Computed values

With optB88-vdW//rev-vdW-DF2, we obtain for Co(CO)2(NO)(a) → Co(CO)(NO)(a) + CO(a), CoSi(100), Co/Si termination (remark: the same calculation in rev-vdW-DF2 missed its lab check) an activation barrier from the adsorbed reactant of 0.10 eV. Calculations on dissociation of adsorbed cyclo[C(CH2CH3)(SiH2)CHCHCHCH] into cyclo[C(CH2CH3)(SiH)CHCHCHCH]* and H* on Ni/Si-terminated NiSi(111) with optB88-vdW//rev-vdW-DF2 (remark: the same calculation in rev-vdW-DF2 missed its lab check; the surface itself rearranges; a lower path, on which other bonds change too, may exist; the barrier may be too low, as DFT didn't follow the whole path) yield an activation barrier from the adsorbed reactant of 0.39 eV. Calculations on the decomposition of adsorbed SiBrCl2 to adsorbed SiBrCl and adsorbed Cl on the silicon-terminated (10-11) face of hexagonal MoSi2 with RPBE//rev-vdW-DF2 (remark: the surface itself rearranges) yield an activation barrier from the adsorbed reactant of 0.55 eV. Calculations on the dissociation step Al(CH3)3(ad) → Al(CH3)2(ad) + CH3(ad) on Rh(111) precovered with 3.0 × 10¹⁴ CH3/cm² (simulation cell of 1.01 nm² in the surface plane) with rev-vdW-DF2 (remark: this method missed its lab check on clean surfaces' barriers; the layer rearranges into a higher form than its reference, and a lower one may exist; the search may have missed a lower arrangement of the layer; only an estimate, as no saddle converged) yield an activation barrier from the adsorbed reactant of 0.16 eV, an energy of the transition state relative to the gas-phase reactant of -1.94 eV and an energy of the transition state less that on the clean surface, both relative to the gas of 0.28 eV. With RPBE//rev-vdW-DF2, we obtain for scission of CH3CH(OH)CH2NCH2* into CH3CH(O)CH2NCH2* and H* on the (100) face of the δ phase of Ni2Si terminated by Ni (axes b < a < c) an activation barrier from the adsorbed reactant of 1.20 eV and an energy of the transition state relative to the gas-phase reactant of 0.46 eV. With RPBE//rev-vdW-DF2, we obtain for AlH2(N(CH3)3)(ads) → AlH(N(CH3)3)(ads) + H(ads) on RhAl(110) (Al/Rh-terminated) an activation barrier from the adsorbed reactant of 0.07 eV. Calculations on the reaction CH4* → CH3* + H* on Al/Ni-terminated NiAl(110) precovered with 12.8 Al per nm² (0.94 nm² cell) with r2SCAN+rVV10//rev-vdW-DF2 (remark: the same calculation in rev-vdW-DF2 missed its lab check on clean surfaces' barriers) yield an activation barrier from the adsorbed reactant of 1.59 eV, an energy of the transition state relative to the gas-phase reactant of 1.48 eV and an energy of the transition state less that on the clean surface, both relative to the gas of 0.30 eV. With rev-vdW-DF2, we obtain for the reaction Ti(CH3)* → Ti* + CH3* on Si-terminated C54-TiSi2(111) (remark: this method missed its lab check) an activation barrier from the adsorbed reactant of 0.33 eV. With r2SCAN+rVV10//rev-vdW-DF2, we obtain for Ta(NH)F3* → Ta(HF)NF2* on the N-terminated ε-TaN(10-11) surface (remark: the same calculation in rev-vdW-DF2 missed its lab check; a lower path, on which other bonds change too, may exist; the barrier may be too low, as DFT didn't follow the whole path; a much lower path may exist) an activation barrier from the adsorbed reactant of 2.63 eV. With RPBE//rev-vdW-DF2, we obtain for the reaction Al(CH3)3F* → Al(CH3)3* + F* on Al/Ir-terminated IrAl(110) an activation barrier from the adsorbed reactant of 1.57 eV. With r2SCAN+rVV10//rev-vdW-DF2, we obtain for the surface reaction AlHI2_ads → AlHI_ads + I_ads on Al3Sc(111), Al/Sc termination (remark: the same calculation in rev-vdW-DF2 missed its lab check) an activation barrier from the adsorbed reactant of 0.14 eV and an energy of the transition state relative to the gas-phase reactant of -2.15 eV. Calculations on Ni(acac)2 → Ni(CH3C(O)CHC(CH2)O)(acac) + H (all species adsorbed on Ni(111)) (acac: acetylacetonate) with r2SCAN+rVV10//rev-vdW-DF2 (remark: the same calculation in rev-vdW-DF2 missed its lab check; its magnetic state may differ from rev-vdW-DF2's) yield an activation barrier from the adsorbed reactant of 0.17 eV.